- Ge-III (100) surface, 5.9-Å-thick slab passivated with hydrogen: DFT-HSE06 computed direct band gap 2.029 eV
- monoclinic ZrMo2Se4Te2 (Cm, #8), free-standing 2D crystal, number of layers: 2: vdW-DF3-opt1 (remark: doubtful) work function φ 5.1 eV
- tetragonal Ti2Ni2AlBi (I-42d, #122): DFT-HSE06 computed direct band gap 0.681 eV, mh* (harmonic average over directions) 1.035 m_e
- triclinic BiIn3Sb2Te9 (P1, #1), neutral Bi antisite on the In site (Bi_In) (site 1 of 3), calculated in a cell of 30 atoms: HISS+SOC computed widest DOS gap near the Fermi level EF 0.361 eV, computed energy gap between occupied and unoccupied states 0.361 eV
- rhombohedral Mg4Rh2PtAu (10-10) surface (R-3m, #166), 6.4 Å thick film: DFT-HSE06 computed bandgap 0.0 eV
- L10 CoPt, substitutional As on the Co site (As_Co), site fraction 1/16: DFT-r2SCAN (remark: doubtful) net magnetic moment of the simulation cell (spin only) 36.74 μB
- Zr2V3Al (R-3m), neutral V-on-Al antisite, 24-atom cell: DFT-PBEsol D(E) averaged from about 0.4 eV below to about 0.4 eV above EF 1.407 states/eV per atom
- orthorhombic ordered MoSi1.5Ge0.5 (010) surface (Amm2, #38), 4.6 Å thick film: DFT-r2SCAN specific surface energy 2.1 J m⁻²
- tetragonal YPd5Ga (P4/mmm, #123), substitutional Cd on the Ga site (Cd_Ga), site fraction 1/4: DFT-r2SCAN D(E) averaged from about 0.4 eV below to about 0.4 eV above EF 0.411 states/eV per atom
- rhombohedral CdFeC2O6 (R-3, #148): DFT-HSE06 (remark: doubtful) computed widest DOS gap near the Fermi level EF 3.303 eV
- monoclinic ordered CdSe0.5Te0.5 (Cm, #8): rev-vdW-DF2 computed energy gap between occupied and unoccupied states 0.121 eV
- NbCo2 (P63/mmc), (10-10) surface, 12.2 Å film: DFT-r2SCAN (remark: doubtful) work function φ 4.1 eV
- inverse Heusler Mn2CoGe (F-43m), (110) surface, 8.0 Å film: DFT (LDA) (remark: doubtful: it includes the strain energy of another functional's geometry) specific surface energy 2.7 J m⁻²
- Ti2SnO6 (P-31m), Zr substituting for Ti, 1 in 6: PBE0 computed widest DOS gap near the Fermi level EF 4.233 eV, computed energy gap between occupied and unoccupied states 4.233 eV
- tetradymite-type Sb2SeTe2, substitutional Ge on the Te site (Ge_Te), site fraction 1/14: r2SCAN+D3(BJ) lattice constant a 4.174 Å, c 30.26 Å, mean distance between the dopant and its 3 nearest neighbours 2.740 Å, relative change in mean atomic volume -2.129 %
- K2TcCl6, slab model of the (111) surface, t ≈ 11 Å, outermost K atoms replaced with Rb: DFT-HSE06 D(E) averaged from about 0.2 eV below to about 0.2 eV above EF 0.710 states/eV per atom
- tetragonal HfCo4Ge6 (001) surface (I-42m, #121), 4.3 Å thick film: DFT-r2SCAN work function φ 5.1 eV
- LaScAs2Te2 (Pmn21): DFT-r2SCAN mh* (harmonic average over directions) 0.480 m_e, energy relative to the composition-weighted average of ScAsTe and LaAsTe in their Pnma forms 16.32 meV atom⁻¹
- Ca2Zn3 (Immm), Al substituting for Zn (site 1 of 2), 4.76% Al: HISS D(E) averaged from about 0.4 eV below to about 0.4 eV above EF 0.421 states/eV per atom
- trigonal Sc3ZrGe2C2 (P3m1, #156), substitutional Hf on the Zr site (Hf_Zr), site fraction 1/4: DFT-PBEsol D(E) averaged from about 0.4 eV below to about 0.4 eV above EF 0.300 states/eV per atom
- Y4SiSe3 (I4/mmm), neutral Si-on-Se antisite (site 2 of 2), 32-atom cell, from the pure elements: DFT-HSE06 (remark: doubtful: it includes the strain energy of another functional's geometry) formation enthalpy 1.8 eV
- orthorhombic SrHN (010) surface (Pnma, #62), 3.9 Å thick film: PET-MAD-S 1.6 (machine-learned potential) specific surface energy 0.7 J m⁻²
- monoclinic Y3Sc2Al2N7 (C2/m, #12), substitutional As on the N site (As_N) (next to 3 Al and 3 Y), site fraction 1/21: DFT (LDA) (remark: doubtful: it includes the strain energy of another functional's geometry) ΔE_sub 3.6 eV
- tetragonal LuCo2Ge2 (100) surface (I4/mmm, #139), 7.7 Å thick film: DFT-r2SCAN ⟨dNN⟩ 2.407 Å, extent of the slab's atomic coordinates along the surface normal 6.255 Å, separation of the closest pair of atoms 2.263 Å
- orthorhombic MgGeN2 (Pna21, #33), substitutional Ti on the Ge site (Ti_Ge), site fraction 1/8: r2SCAN+D3(BJ)+SOC (remark: doubtful: it includes the strain energy of another functional's geometry) ΔE_sub -2.7 eV
- CaTaNb2O8 (Cm): MACE-MPA-0 (machine-learned potential) bulk modulus B 128 GPa
- rhombohedral Pt2PdSi4 (R-3m, #166), substitutional Ir on the Pt site (Ir_Pt), site fraction 1/8: HSE12s D(E) averaged from about 0.4 eV below to about 0.4 eV above EF 0.265 states/eV per atom
- trigonal HfTiNbN3 (P3m1, #156), substitutional B on the N site (B_N) (next to 3 Hf and 3 Nb), site fraction 1/27: r2SCAN+rVV10 (remark: doubtful: the result may have an error that comes from the set-up or the analysis) D(E) averaged from about 0.4 eV below to about 0.4 eV above EF 0.353 states/eV per atom
- monoclinic Hf3Ni2SiGe3 (Cm, #8): DFT-PBEsol D(E) averaged from about 0.4 eV below to about 0.4 eV above EF 0.382 states/eV per atom, energy relative to the composition-weighted average of Hf3Ni2Si4 and Hf3Ni2Ge4 in their C2/m forms 2.927 meV atom⁻¹
- tetragonal Sr2PtNi3Sb4 (P-4m2, #115), neutral Sb vacancy (V_Sb) (site 1 of 3), vs. pure elements, 30 atoms/cell: BEEF-vdW (remark: doubtful: it includes the strain energy of another functional's geometry) formation enthalpy 1.2 eV
- Au3In3Sb (R-3), Cd substituting for In, 1 in 12: DFT-r2SCAN (remark: doubtful: it includes the strain energy of another functional's geometry) ΔE_sub 0.1 eV
- MgNbRuAl (F-43m), (110) surface, 17.7 Å film: DFT-r2SCAN work function φ 4.2 eV